DFT results

AgAlSnS₄ (space group Imma), hole transport | HSE06 + spin-orbit coupling | S (600 K, doping 1e+18 cm⁻³) 752 μV/K | S (600 K, doping 1e+19 cm⁻³) 554 μV/K | S (600 K, doping 1e+20 cm⁻³) 356 μV/K | S (600 K, doping 1e+21 cm⁻³) 164 μV/K
KNaSO4 (space group P3m1), electrons | r2SCAN + spin-orbit coupling | S (600 K, doping 1e+18 cm⁻³) -507 μV/K | S (600 K, doping 1e+19 cm⁻³) -311 μV/K | S (600 K, doping 1e+20 cm⁻³) -134 μV/K
Sr₃GeN₃ (space group R3̄), hole transport | HSE06 + spin-orbit coupling | S (600 K, doping 1e+18 cm⁻³) 665 μV/K | S (600 K, doping 1e+19 cm⁻³) 475 μV/K | S (600 K, doping 1e+20 cm⁻³) 280 μV/K | S (600 K, doping 1e+21 cm⁻³) 103 μV/K
Ge₂OF₂ (space group C2/m), hole transport | HSE06 + spin-orbit coupling | S (600 K, doping 1e+18 cm⁻³) 722 μV/K | S (600 K, doping 1e+19 cm⁻³) 524 μV/K | S (600 K, doping 1e+20 cm⁻³) 327 μV/K | S (600 K, doping 1e+21 cm⁻³) 140 μV/K
CuMg2InSe4 (space group Cm), holes | HSE06 + spin-orbit coupling | S (600 K, doping 1e+18 cm⁻³) 649 μV/K | S (600 K, doping 1e+19 cm⁻³) 451 μV/K | S (600 K, doping 1e+20 cm⁻³) 257 μV/K | S (600 K, doping 1e+21 cm⁻³) 95 μV/K
Cs₂KRhF₆ (space group Fm3̄m), hole transport | r2SCAN + spin-orbit coupling (remark: The holes are so heavy that they may hop rather than move in bands, which the calculation assumes) | S (600 K, doping 1e+18 cm⁻³) 837 μV/K | S (600 K, doping 1e+19 cm⁻³) 638 μV/K | S (600 K, doping 1e+20 cm⁻³) 440 μV/K | S (600 K, doping 1e+21 cm⁻³) 239 μV/K
TiO2-II (space group Pbcn), electrons | HSE06 + spin-orbit coupling | S (600 K, doping 1e+18 cm⁻³) -854 μV/K | S (600 K, doping 1e+19 cm⁻³) -655 μV/K | S (600 K, doping 1e+20 cm⁻³) -457 μV/K | S (600 K, doping 1e+21 cm⁻³) -263 μV/K
CuCoPtS₄ (space group Imma), hole transport | r2SCAN + spin-orbit coupling (remark: The undoped crystal's own electrons and holes change the coefficient by 10 μV/K or more up to 10¹⁹ per cm³ at 600 K and up to 10²⁰ at 900 K, and the second set's often at heavier doping and lower temperature too. Those values, of which some even have their sign reversed, hang on the gap, and on giving electrons and holes the same relaxation time. r2SCAN usually makes a gap too narrow. HSE06 gives these bands a gap of 1.16 eV) | S (600 K, doping 1e+18 cm⁻³) 102 μV/K | S (600 K, doping 1e+19 cm⁻³) 573 μV/K | S (600 K, doping 1e+20 cm⁻³) 394 μV/K | S (600 K, doping 1e+21 cm⁻³) 210 μV/K
YHSe (space group P6̄m2), hole transport | HSE06 + spin-orbit coupling | S (600 K, doping 1e+18 cm⁻³) 431 μV/K | S (600 K, doping 1e+19 cm⁻³) 239 μV/K | S (600 K, doping 1e+20 cm⁻³) 88 μV/K
RbErS₂ (space group R3̄m), electron transport | r2SCAN + spin-orbit coupling | S (600 K, doping 1e+18 cm⁻³) -620 μV/K | S (600 K, doping 1e+19 cm⁻³) -422 μV/K | S (600 K, doping 1e+20 cm⁻³) -230 μV/K | S (600 K, doping 1e+21 cm⁻³) -80 μV/K
SrHf(BO3)2 (space group R-3), holes | HSE06 + spin-orbit coupling | S (600 K, doping 1e+18 cm⁻³) 778 μV/K | S (600 K, doping 1e+19 cm⁻³) 579 μV/K | S (600 K, doping 1e+20 cm⁻³) 382 μV/K | S (600 K, doping 1e+21 cm⁻³) 190 μV/K
CaLaCuSe₂S (space group Cmcm), hole transport | HSE06 + spin-orbit coupling | S (600 K, doping 1e+18 cm⁻³) 634 μV/K | S (600 K, doping 1e+19 cm⁻³) 438 μV/K | S (600 K, doping 1e+20 cm⁻³) 256 μV/K | S (600 K, doping 1e+21 cm⁻³) 125 μV/K
W₂SeS₃ (space group P6̄m2), electron transport | r2SCAN + spin-orbit coupling (remark: The undoped crystal's own electrons and holes change the coefficient by 10 μV/K or more up to 10¹⁸ per cm³ at 900 K, and the second set's often at heavier doping and lower temperature too. Those values hang on the gap, and on giving electrons and holes the same relaxation time. r2SCAN usually makes a gap too narrow. HSE06 gives these bands a gap of 1.14 eV) | S (600 K, doping 1e+18 cm⁻³) -664 μV/K | S (600 K, doping 1e+19 cm⁻³) -466 μV/K | S (600 K, doping 1e+20 cm⁻³) -273 μV/K | S (600 K, doping 1e+21 cm⁻³) -108 μV/K
Mg₂Te₃O₈ (space group C2/c), hole transport | r2SCAN + spin-orbit coupling | S (600 K, doping 1e+18 cm⁻³) 732 μV/K | S (600 K, doping 1e+19 cm⁻³) 534 μV/K | S (600 K, doping 1e+20 cm⁻³) 336 μV/K | S (600 K, doping 1e+21 cm⁻³) 143 μV/K
Ba₂Ag₂ZnO₂Se₂ (space group Cmce), hole transport | HSE06 + spin-orbit coupling | S (600 K, doping 1e+18 cm⁻³) 595 μV/K | S (600 K, doping 1e+19 cm⁻³) 398 μV/K | S (600 K, doping 1e+20 cm⁻³) 212 μV/K | S (600 K, doping 1e+21 cm⁻³) 86 μV/K
SnGeO4 (space group Cmmm), holes | HSE06 + spin-orbit coupling | S (600 K, doping 1e+18 cm⁻³) 633 μV/K | S (600 K, doping 1e+19 cm⁻³) 436 μV/K | S (600 K, doping 1e+20 cm⁻³) 244 μV/K | S (600 K, doping 1e+21 cm⁻³) 93 μV/K
chalcopyrite silver thioaluminate, electron transport | r2SCAN + spin-orbit coupling | S (600 K, doping 1e+18 cm⁻³) -404 μV/K | S (600 K, doping 1e+19 cm⁻³) -214 μV/K | S (600 K, doping 1e+20 cm⁻³) -71 μV/K
GaAlP₂ (space group R3m), electron transport | r2SCAN + spin-orbit coupling | S (600 K, doping 1e+18 cm⁻³) -596 μV/K | S (600 K, doping 1e+19 cm⁻³) -399 μV/K | S (600 K, doping 1e+20 cm⁻³) -209 μV/K | S (600 K, doping 1e+21 cm⁻³) -83 μV/K
MgTi2O2(PO4)2 (space group P21/c), holes | r2SCAN + spin-orbit coupling | S (600 K, doping 1e+18 cm⁻³) 799 μV/K | S (600 K, doping 1e+19 cm⁻³) 600 μV/K | S (600 K, doping 1e+20 cm⁻³) 402 μV/K | S (600 K, doping 1e+21 cm⁻³) 205 μV/K
La₃(TeO₆)(BO₃) (space group P6₃), hole transport | HSE06 + spin-orbit coupling (remark: The holes are so heavy that they may hop rather than move in bands, which the calculation assumes) | S (600 K, doping 1e+18 cm⁻³) 860 μV/K | S (600 K, doping 1e+19 cm⁻³) 662 μV/K | S (600 K, doping 1e+20 cm⁻³) 464 μV/K | S (600 K, doping 1e+21 cm⁻³) 268 μV/K
Dy2O2Te (space group I4/mmm), holes | r2SCAN + spin-orbit coupling | S (600 K, doping 1e+18 cm⁻³) 697 μV/K | S (600 K, doping 1e+19 cm⁻³) 499 μV/K | S (600 K, doping 1e+20 cm⁻³) 301 μV/K | S (600 K, doping 1e+21 cm⁻³) 118 μV/K
Ag₂TiF₆ (silver hexafluorotitanate) (space group P4₂/mnm), hole transport | HSE06 + spin-orbit coupling (remark: The holes are so heavy that they may hop rather than move in bands, which the calculation assumes) | S (600 K, doping 1e+18 cm⁻³) 865 μV/K | S (600 K, doping 1e+19 cm⁻³) 666 μV/K | S (600 K, doping 1e+20 cm⁻³) 468 μV/K | S (600 K, doping 1e+21 cm⁻³) 270 μV/K
HgCdTe₂ (space group P3m1), hole transport | HSE06 + spin-orbit coupling | S (600 K, doping 1e+18 cm⁻³) 290 μV/K | S (600 K, doping 1e+19 cm⁻³) 334 μV/K | S (600 K, doping 1e+20 cm⁻³) 164 μV/K | S (600 K, doping 1e+21 cm⁻³) 48 μV/K
CaGeF₆ (space group Fm3̄m), hole transport | r2SCAN + spin-orbit coupling (remark: The holes are so heavy that they may hop rather than move in bands, which the calculation assumes) | S (600 K, doping 1e+18 cm⁻³) 887 μV/K | S (600 K, doping 1e+19 cm⁻³) 688 μV/K | S (600 K, doping 1e+20 cm⁻³) 490 μV/K | S (600 K, doping 1e+21 cm⁻³) 291 μV/K
La2Te4O11 (space group C2/c), electrons | HSE06 + spin-orbit coupling | S (600 K, doping 1e+18 cm⁻³) -709 μV/K | S (600 K, doping 1e+19 cm⁻³) -510 μV/K | S (600 K, doping 1e+20 cm⁻³) -313 μV/K | S (600 K, doping 1e+21 cm⁻³) -124 μV/K
CdZn₃Se₄ (space group Amm2), hole transport | HSE06 + spin-orbit coupling | S (600 K, doping 1e+18 cm⁻³) 592 μV/K | S (600 K, doping 1e+19 cm⁻³) 396 μV/K | S (600 K, doping 1e+20 cm⁻³) 215 μV/K | S (600 K, doping 1e+21 cm⁻³) 84 μV/K
Nb3S5 (space group P1), electrons | r2SCAN + spin-orbit coupling (remark: The undoped crystal's own electrons and holes change the coefficient by 10 μV/K or more up to 10²¹ per cm³ at 300 K, up to 10²¹ at 600 K and up to 10²¹ at 900 K, and the second set's often at heavier doping and lower temperature too. Those values, of which some even have their sign reversed, hang on the overlap, and on giving electrons and holes the same relaxation time. r2SCAN can close a real gap. HSE06 gives these bands no gap) | S (600 K, doping 1e+18 cm⁻³) 64 μV/K | S (600 K, doping 1e+19 cm⁻³) 64 μV/K | S (600 K, doping 1e+20 cm⁻³) 55 μV/K | S (600 K, doping 1e+21 cm⁻³) -16 μV/K
BaNiO3-type barium zirconium selenide, electron transport | HSE06 + spin-orbit coupling | S (600 K, doping 1e+18 cm⁻³) 5 μV/K | S (600 K, doping 1e+19 cm⁻³) -48 μV/K | S (600 K, doping 1e+20 cm⁻³) -101 μV/K
Mg₃In₂F₈ (space group C2/m), electron transport | HSE06 + spin-orbit coupling | S (600 K, doping 1e+18 cm⁻³) -669 μV/K | S (600 K, doping 1e+19 cm⁻³) -471 μV/K | S (600 K, doping 1e+20 cm⁻³) -277 μV/K | S (600 K, doping 1e+21 cm⁻³) -101 μV/K
CsAlSiO₄ (space group Pna2₁), electron transport | HSE06 + spin-orbit coupling | S (600 K, doping 1e+18 cm⁻³) -474 μV/K | S (600 K, doping 1e+19 cm⁻³) -279 μV/K | S (600 K, doping 1e+20 cm⁻³) -109 μV/K
Ca₂Zn₂P₃ (space group C2/m), electron transport | HSE06 + spin-orbit coupling | S (600 K, doping 1e+18 cm⁻³) -585 μV/K | S (600 K, doping 1e+19 cm⁻³) -387 μV/K | S (600 K, doping 1e+20 cm⁻³) -192 μV/K | S (600 K, doping 1e+21 cm⁻³) -26 μV/K
Sr₆SnO₈ (space group Fm3̄m), hole transport | r2SCAN + spin-orbit coupling | S (600 K, doping 1e+18 cm⁻³) 793 μV/K | S (600 K, doping 1e+19 cm⁻³) 595 μV/K | S (600 K, doping 1e+20 cm⁻³) 397 μV/K | S (600 K, doping 1e+21 cm⁻³) 202 μV/K